We ran one-shot HSE06 on r²SCAN+rVV10 orbitals and geometries on a free-standing (001) film of 6 cation layers cut from tetragonal (P42/nmc) ZrO2 (indexed on a 3.6 × 3.6 × 5.2 Å cell, with 2 NH3 taken up on each face per 26 Å² cell) (remark: not checked against measurements; it may have no barrier to the lower form; only metastable) and found that its surface energy γ (mean of both faces, relative to the crystal and free NH3 at 0 K) is 0.5 J m-2, its energy with respect to the bulk monoclinic (P21/c) phase and isolated NH3 at 0 K is 223.2 meV per cation and its E_ads per NH3 on the clean slab (negative if exothermic) is -0.644 eV.
We ran LDA on r²SCAN+rVV10 geometries on a slab model of the orthorhombic Pca21 Hf0.5Zr0.5O2 (101) surface (free-standing, 6 cation layers) (c-axis polarization, plane-by-plane Hf/Zr alternation, 1×2 surface supercell, 1 extra O²⁻ on the positive surface and as many missing from the negative surface per 74 Å²) (remark: not checked against measurements) and found that its surface energy γ (mean of both faces) is 1.9 J m-2, its ΔE_tot w.r.t. the bulk P21/c phase is 781.5 meV per cation, its E(parent bulk) − E(monoclinic P21/c bulk) is 43.3 meV per cation, its E(film with charges on its faces) − E(bare film), per charge pair is -1.572 eV and its vacuum level offset ΔE_vac (positive polar face minus negative polar face) is 0.52 eV.
We ran r²SCAN+rVV10 on a slab model of the orthorhombic Pca21 HfO2 (010) surface (free-standing, 6 cation layers) (bulk spontaneous polarization along [001], 1×2 surface supercell, clean faces) (remark: not checked against measurements) and found that its surface energy γ (mean of both faces) is 2.3 J m-2, its ΔE_tot w.r.t. the bulk P21/c phase is 682.8 meV per cation, its E(parent bulk) − E(monoclinic P21/c bulk) is 44.8 meV per cation and its magnitude of the vacuum potential step across the slab is 0.00 eV.
We ran r²SCAN on r²SCAN+rVV10 geometries on a free-standing (210) film of 3 cation layers cut from brookite (Pbca) TiO2 (indexed on a 9.2 × 5.4 × 5.1 Å cell, bare) (remark: not checked against measurements) and found that its surface energy γ (mean of both faces) is 0.9 J m-2 and its magnitude of the vacuum potential step across the slab is 0.00 eV.
We ran r²SCAN+rVV10 on a free-standing (01-12) film of 8 cation layers cut from α (corundum, R-3c) Ga2O3 (indexed on a 5.0 × 5.0 × 13.4 Å cell, with 1 HF taken up on each face per 27 Å² cell) (remark: not checked against measurements) and found that its surface energy γ (mean of both faces, relative to the crystal and free HF at 0 K) is 0.6 J m-2, its energy relative to the bulk β (C2/m) phase and free HF at 0 K is 128.1 meV per cation, its energy of the crystal that it was cut from relative to the bulk β (C2/m) phase is -1.3 meV per cation and its E_ads per HF on the clean slab (negative if exothermic) is -1.921 eV.